Computed values

hybrid DFT (HSE06) predicts that the orthorhombic perovskite calcium ruthenium trioxide (001) surface (10.6 Å thick film) has a magnetic moment of 0.40 Bohr magnetons per atom.
r²SCAN+rVV10 gives the Co2IrNi (11-20) surface in P-6m2, #187 (3.9 Å thick film) a magnetic moment of 1.51 Bohr magnetons per atom.